Br substituting for one Ti atom at a depth of 4.0 Å in Al-terminated Al3Ti(110), Br relaxes off the site / r²SCAN+rVV10 on rescaled rev-vdW-DF2 geometries (remark: the same calculation in rev-vdW-DF2 missed its lab check on pure metals; a host atom moved far off its site) / formation energy of substitutional Br on the Ti site relative to HBr(g) − 1/2 H2(g) and Ti(s): 3.60 eV
one fluorine atom incorporated on the titanium sublattice of TiSi at 0.8 Å below the Si/Ti-terminated (210) face, axes b < c < a, F relaxes off the site / BEEF-vdW on rescaled rev-vdW-DF2 geometries (remark: the same calculation in rev-vdW-DF2 missed its lab check on pure metals; metastable, as the impurity lies lower away from the site) / formation energy of substitutional F on the Ti site relative to HF(g) − 1/2 H2(g) and Ti(s): 2.23 eV / E_seg (vs. equivalent site 5.1 Å deep, negative when this site is preferred): -1.89 eV
single P_Mo defect on a site 0.7 Å under the stepped (321) surface of Mo / rev-vdW-DF2 (remark: this method missed its lab check on pure metals) / P-on-Mo defect formation energy E_f (chemical potentials: gas-phase PH3 − 3/2 H2 for P, elemental solid for Mo): -1.96 eV / E_seg (vs. equivalent site 4.0 Å deep, negative when this site is preferred): -1.79 eV
Ru-substituted IrSi(011) (Si-terminated, one Si → Ru, site depth 4.5 Å), axes b < a < c / rev-vdW-DF2 (remark: this method missed its lab check on pure metals; a whole plane shifted sideways, so it may depend on the slab's size) / reaction energy ΔE for host + Ru(s) → Ru-substituted host + Si(s): 3.11 eV
Ge substituting for one Ru atom in the first layer of the Ru(10-10) surface / r²SCAN+rVV10 on rescaled rev-vdW-DF2 geometries (remark: the same calculation in rev-vdW-DF2 missed its lab check on pure metals) / reaction energy ΔE for host + Ge(s) → Ge-substituted host + Ru(s): -1.89 eV / E_seg (vs. equivalent site 4.6 Å deep, negative when this site is preferred): -2.14 eV
single C_Ir defect on a site 0.7 Å under the stepped (211) surface of Ir, C relaxes off the site / BEEF-vdW on rescaled rev-vdW-DF2 geometries (remark: the same calculation in rev-vdW-DF2 missed its lab check on pure metals; metastable, as a structure with a displaced host atom lies over 1 eV lower) / substitution energy E_subst with CH4 gas minus 2 H2 as the C source and solid Ir as the Ir sink: 3.31 eV / E_seg (vs. equivalent site 4.6 Å deep, negative when this site is preferred): -0.94 eV
Ru in place of one Ti atom 4.6 Å below the Si/Ti-terminated C54-TiSi2(131) surface, axes a < b < c / BEEF-vdW on rescaled rev-vdW-DF2 geometries (remark: the same calculation in rev-vdW-DF2 missed its lab check on pure metals) / reaction energy ΔE for host + Ru(s) → Ru-substituted host + Ti(s): 0.23 eV
single Mo-for-Co substitution 3.0 Å under the mixed Co–Si termination of CoSi(100) / RPBE on rescaled rev-vdW-DF2 geometries (remark: the same calculation in rev-vdW-DF2 missed its lab check on pure metals; the clean slab may be magnetic) / formation energy of substitutional Mo on the Co site, referenced to solid Mo and ferromagnetic solid Co: 1.55 eV